MgLa2Co2 (space group No. 127), (101)-oriented surface, 8.7 Å thick layer / HSEsol+SOC / theoretical band gap: 0.00 eV
CaMnF6 (space group No. 225), substitutional Ga impurity at the Mn site, 1 of 4 replaced / WC (remark: doubtful: it includes the strain energy of another functional's geometry) / energy of substitution: 2.17 eV
RuCoCu2Al6 (space group No. 156), (11-20)-oriented surface, 6.1 Å thick layer / HSE06 / theoretical band gap: 0.00 eV
Bi3InO6 (space group R-3), S substituting for O (4-fold site), 1 in 24 / r2SCAN / lattice parameter a: 10.45 angstrom / c: 10.87 angstrom / ⟨d⟩ from the doped site to its 4 NNs: 2.725 angstrom / lattice volume change on a per-atom basis: 2.743 %
montroydite (HgO) (space group Pnma), Sn substituting for Hg, 1 in 16 / HSE06 / theoretical maximum bandgap in the neighbourhood of the Fermi energy: 1.512 eV / theoretical energy separation between the highest filled and lowest empty states: 1.512 eV; vs measured: undoped HgO (montroydite, Pnma): band gap 1.9 eV
ScIn2S4 (space group No. 74), substitutional Ga impurity at the In site (4-fold site), 1 of 8 replaced / PET-OMat-S (machine-learned potential) / energy of substitution: 0.01 eV
Sr6ZnBi2 (space group No. 189), (10-10)-oriented surface, 15.3 Å thick layer / LDA (remark: doubtful: it includes the strain energy of another functional's geometry) / specific surface energy: 0.64 J m-2
BaSiGe (space group No. 13) / vdW-DF2 (remark: doubtful: it includes the strain energy of another functional's geometry) / formation enthalpy: -0.37 eV per atom
Hf2IrSi2, (100) film, about 8 Å thick (on the ordered crystal's own axes) / HSE06 / theoretical band gap: 0.00 eV
WFe5Al4 (space group No. 123), (101)-oriented surface, 5.6 Å thick layer / r2SCAN / magnetic moment: 0.79 Bohr magnetons per atom
FeN2 (space group Pnnm), (010) surface, 11.4 Å film / r2SCAN / average nearest-neighbor distance: 1.477 angstrom / distance between the top and bottom atomic planes of the slab: 9.564 angstrom / shortest interatomic distance: 1.220 angstrom
Pt6Ge3Si (space group No. 38), (010)-oriented surface, 3.5 Å thick layer / PBEsol / VBM depth below vacuum: 5.00 eV
Sc2CoNiGa10 (space group No. 123), neutral vacancy on the Ga sublattice (next to 8 Ga and 4 Sc), 28-atom supercell, referenced to the pure elements / TM (remark: doubtful: it includes the strain energy of another functional's geometry) / formation energy E_f: 1.53 eV
Na5PuO6 (space group No. 12), neutral Pu-on-Na antisite defect (site 2 of 3), 36-atom supercell / LDA+U / theoretical maximum bandgap in the neighbourhood of the Fermi energy: 0.868 eV / theoretical energy separation between the highest filled and lowest empty states: 0.868 eV
ZrTa2WC4, (11-20) film, about 8 Å thick, with V for the outermost Ta / PBEsol / average nearest-neighbor distance: 2.075 angstrom / geometric thickness (center to center of the outermost atoms): 6.380 angstrom / nearest-neighbour distance from a substitution site to the rest of the slab: 1.906 angstrom
MgAgP (space group No. 216), neutral P-on-Mg antisite defect, 24-atom supercell, referenced to the pure elements / LAK (remark: doubtful: it includes the strain energy of another functional's geometry) / formation energy E_f: 4.07 eV
Zr3Ti5N8 (space group No. 22), substitutional B impurity at the N site (site 2 of 5), 1 of 16 replaced / r²SCAN+rVV10 / energy of substitution: 2.70 eV
V2Mo5 (space group C2/m), (001) surface, 13.6 Å film / HSE06 / work function: 3.70 eV
Cd7ZnSe5Te3 (space group No. 156), neutral vacancy on the Cd sublattice (site 5 of 7), 48-atom supercell / r²SCAN+D3(BJ) (remark: doubtful: the moment doesn't fit the electron count, so bands are partly filled on this k-mesh) / net μ_spin per cell: 0.667 Bohr magnetons / highest spin moment of any atom: 0.092 Bohr magnetons
MgCd2Cl6 (space group C2/m), sheet, 3 layers / TASK / VBM depth below vacuum: 8.54 eV
VPd4Cu3 (space group Pmma) / PBEsol / DOS near E_F (about ±0.4 eV): 0.787 states/eV per atom
CaBiBS4 (space group No. 12), two-dimensional (2D) nanosheet, 2 monolayers / HISS+SOC / E_vac − E_CBM: 3.87 eV
beta-W-type Nb3In, substitutional W impurity at the Nb site, 1 of 24 replaced / r2SCAN / energy of substitution: 0.64 eV
BaAuAgGe2 (space group No. 119), (100)-oriented surface, 6.9 Å thick layer / r2SCAN / specific surface energy: 0.81 J m-2